Calculated properties

Calculations on B3N2As [I-4m2, no. 119] (-3.6% uniaxial strain parallel to [001]) with DFT-LDA yield a theoretical energy gap of 0.93 eV.

With r2SCAN meta-GGA, we obtain for AlPd3Ca2 [R-3m, no. 166] a density ρ of 6.260 g/cm3, a mean nearest-neighbour distance of 2.738 angstrom, a unit-cell edge length a of 5.664 angstrom, a unit-cell edge length c of 12.21 angstrom and a ⟨dNN⟩ (Al site, 6-fold coordination) of 2.611 angstrom.